Simulation summary

Formula; Case; Theory; Remark; Initial-state average ICOHP of the back bonds to Zn left unbroken, for surface O that gains 1 added H neighbours [eV]; Mean ICOHP of remaining oxygen–zinc back bonds after the modification at surface O attached to 1 added H [eV]
wurtzite ZnO(10-10) slab with 1.5 hydrogen atoms adsorbed per square nanometer of its initially bare face; 1.34 nm² cell; r²SCAN+rVV10; from a provisional projection; -2.56; -1.57